DFT results

1. Hf on Mo's site beside a vacancy of Se in free-standing monolayer 2H-MoSe2: HSE06 (remark: such sites, shapes and spins missed their lab check) dNN(Hf–Se), q = +1 2.58 Å, net atomic charge of Hf from Bader analysis, charge state +1 1.84 e, dNN(Hf–Se), q = 0 2.57 Å, net atomic charge of Hf from Bader analysis, charge state 0 1.82 e, spin magnetic moment per supercell, charge state -1 1 μ_B, dNN(Hf–Se), q = -1 2.58 Å